Computed values

GGA-PBEsol gives perovskite SrTiO3 ((111) film at 0% biaxial strain, space group Cc, pseudocubic axes a ≤ b ≤ c) (remark: the same calculation in r2SCAN+rVV10 missed its lab check; functionals disagree on whether it's polar; the cell is polar, so this may be a frozen ferroelectric's response; its symmetry isn't settled; r2SCAN+rVV10 missed a lab check of how strain shifts anatase's soft mode; omits the quantum motion that keeps real SrTiO3 non-polar) a relative contribution of the soft mode to the lattice dielectric constant along a of 0.32 and a relative weight of the soft mode in the phonon part of the permittivity (E ∥ b) of 0.32.